SevenNet-0 (machine-learned potential) predicts that Co6Fe3Al2In (Immm) (-2.25% uniaxial strain along [100], other dimensions held) has a strain energy of 5.739 meV per atom and a uniaxial stress (tension positive) of -6.917 GPa.

rev-vdW-DF2 predicts that HfSe10Sn4 (P-3m1, #164) (-4.5% [1-100] uniaxial strain, lateral dimensions fixed) has a strain energy of 18.60 meV per atom and a uniaxial stress (tension positive) of -5.195 GPa.

SevenNet-l3i5+D3(BJ) (machine-learned potential) gives K3TeO3F3 (R3) (+1.5% biaxial strain in the (0001) plane) a strain energy of 1.561 meV per atom and a mean in-plane stress σ∥ (positive = tensile) of 0.948 GPa.

SevenNet-0 (machine-learned potential) gives Rb3TaTe4 (I-43m) (+3.6% biaxial strain in the (001) plane) a strain energy of 5.859 meV per atom and a mean in-plane stress σ∥ (positive = tensile) of 0.533 GPa.

PET-MAD-S 1.6 (machine-learned potential) gives B19 TiPt (Pmma) (-1% biaxial strain in the (100) plane) a strain energy of 3.421 meV per atom and a mean in-plane stress σ∥ (positive = tensile) of -3.659 GPa.

r2SCAN gives lanthanum stannate (Fd-3m, #227) (uniaxial strain ε = -3% along [110]) a strain energy of 9.607 meV per atom and a uniaxial stress (tension positive) of -7.151 GPa.

MEAM (force field) predicts that FePt5 (C2/m) (+2% biaxial strain in the (100) plane, other dimensions held) has a strain energy of 19.44 meV per atom and a mean in-plane stress σ∥ (positive = tensile) of 10.11 GPa.

MACE-MPA-0 (machine-learned potential) predicts that Mo3Nb3W (Fmm2, #42) (uniaxial strain ε = -0.75% along [010]) has a strain energy of 0.599 meV per atom and a uniaxial stress (tension positive) of -1.520 GPa.

PET-OMat-S (machine-learned potential) gives Ni3Pt4W2 (C2/m, #12) (uniaxial strain ε = -2.4% along [100]) a strain energy of 6.029 meV per atom and a uniaxial stress (tension positive) of -5.836 GPa.

r2SCAN+rVV10 gives AlB4Mn3 (Pmmm, #47) ((001) biaxial strain, ε = +1%) (remark: doubtful) a strain energy of 1.595 meV per atom and a mean in-plane stress σ∥ (positive = tensile) of 3.367 GPa.

PET-OMat-S (machine-learned potential) predicts that C7Si2Ti2W3 (R3m, #160) (+2% [0001] uniaxial strain, lateral dimensions fixed) has a strain energy of 5.387 meV per atom and a uniaxial stress (tension positive) of 6.998 GPa.

PET-OMat-S (machine-learned potential) predicts that GaMoPt (Cmmm, #65) (+2% [100] uniaxial strain, lateral dimensions fixed) has a strain energy of 4.053 meV per atom and a uniaxial stress (tension positive) of 4.129 GPa.

revTPSS gives Al5As4GaSb2 (P3m1, #156) (under +5.4% shear between [0001] and [1-100]) a strain energy of 6.143 meV per atom and a shearing stress of 1.450 GPa.

PET-OMat-S (machine-learned potential) gives Al4Co4NbTaTi2 (Cm, #8) ((001) biaxial strain, ε = -3%) a strain energy of 21.44 meV per atom and a mean in-plane stress σ∥ (positive = tensile) of -8.254 GPa.

r2SCAN predicts that As4BaO16SrZr2 (C2/m, #12) (under +1.2% shear between [010] and [001]) has a strain energy of 0.215 meV per atom and a shearing stress of 0.354 GPa.

PET-OMAD-S (machine-learned potential) predicts that Ba2CuPt3Sn4 (P-4m2, #115) (+4.5% [001] uniaxial strain, lateral dimensions fixed) has a strain energy of 15.72 meV per atom and a uniaxial stress (tension positive) of 4.597 GPa.

PBEsol predicts that K2NbO6Ta (Cm, #8) (uniaxial strain ε = +2% along [001]) has a strain energy of 1.636 meV per atom and a uniaxial stress (tension positive) of 2.178 GPa.

r2SCAN gives Co2HgRhSc4 (R-3m, #166) (ε_biax = +2.4% in the (0001) plane, all other strains zero) (remark: doubtful) a strain energy of 14.05 meV per atom and a mean in-plane stress σ∥ (positive = tensile) of 5.114 GPa.

rigid-ion Morse (force field) predicts that 2H delafossite cuprous chromite ((0001) biaxial strain, ε = -1.5%) has a strain energy of 5.002 meV per atom and a mean in-plane stress σ∥ (positive = tensile) of -4.899 GPa.

PBEsol predicts that Ba2F6Zn (I4/mmm, #139) ((110) biaxial strain, ε = -2%) has a strain energy of 3.763 meV per atom and a mean in-plane stress σ∥ (positive = tensile) of -1.739 GPa.

PET-OMat-S (machine-learned potential) predicts that B4PuRu (Cmmm, #65) (uniaxial strain ε = +1% along [010]) (remark: not the ground state) has a strain energy of 1.270 meV per atom and a uniaxial stress (tension positive) of 4.002 GPa.

PBEsol predicts that tantalum diarsenide (C2/m, #12) (under +2.25% shear between [010] and [001]) has a strain energy of 3.020 meV per atom and a shearing stress of 2.431 GPa.

PET-MAD-S 1.6 (machine-learned potential) predicts that F6NbZn (Fm-3m, #225) ((001) biaxial strain, ε = -1.5%) has a strain energy of 5.052 meV per atom and a mean in-plane stress σ∥ (positive = tensile) of -3.622 GPa.

MACE-MPA-0 (machine-learned potential) predicts that In4Ti7 (R-3m, #166) (uniaxial strain ε = +1% along [0001]) has a strain energy of 0.924 meV per atom and a uniaxial stress (tension positive) of 1.531 GPa.